Task: estimate the PBEsol on HSE06 geometries result for a vanadium substitutional on In in c-In2O3 (charge 0, spin 1, on the In site with 6 O at a mean 2.19 Å, about C2 symmetry, nucleus: In with 6 O at 2.12 to 2.25 Å, 3.35 Å from the atom with the most spin, mean of 2 alike) (remark: the isotropic part lacks core polarization).
Answer: A_iso(¹¹⁵In) 109 MHz and anisotropic ¹¹⁵In hyperfine interaction constant b (A∥ = a + 2b) 0.78 MHz